{"formula": "Mo-doped MgZnO2 (Pmc2₁) with 3.12% of the Mg sites replaced by Mo (6.6×10²⁰ cm⁻³)", "case": "ordered alloy, periodic array of neutral dopants, at the undoped r2SCAN lattice, site symmetry 1, no spin-orbit coupling", "xc": "LAK on r2SCAN geometries", "remark": "not checked against measurements; another form is close in energy, and other methods may prefer it", "calculated mean energy of the lowest majority-spin Mo d gap level relative to the VBM [eV]": 1.54, "calculated bottom of the lowest majority-spin Mo d level in the gap (above the valence band edge) [eV]": 1.43, "calculated top of the lowest majority-spin Mo-d gap state relative to the VBM [eV]": 1.66, "percentage occupation of the lowest majority-spin Mo d-derived level in the band gap [%]": 100, "share on Mo of the lowest majority-spin Mo d level in the gap [%]": 75}
{"formula": "rutile GeO2 (P42/mnm) with Mo on 6.25% of the Ge sites (2.2×10²¹ cm⁻³)", "case": "periodic array of neutral dopants, at the undoped r2SCAN lattice, no spin-orbit coupling", "xc": "HSE06 on r2SCAN geometries", "remark": "not checked against measurements", "calculated mean energy of the lowest majority-spin Mo d gap level relative to the VBM [eV]": 1.01, "calculated bottom of the lowest majority-spin Mo d level in the gap (above the valence band edge) [eV]": 1.00, "calculated top of the lowest majority-spin Mo-d gap state relative to the VBM [eV]": 1.03, "percentage occupation of the lowest majority-spin Mo d-derived level in the band gap [%]": 100, "share on Mo of the lowest majority-spin Mo d level in the gap [%]": 78}